Calculated properties

Within PET-MAD-S 1.6 (machine-learned potential), a (100)-oriented RhY2Si2 surface (P4/mbm) (d_slab = 9.7 Å) is found to have a surface energy of 1.6 J/m2.
Within EAM (force field), a (110)-oriented AuZr3 surface (P4/mmm) (d_slab = 4.5 Å) is found to have a surface energy of 1.3 J/m2.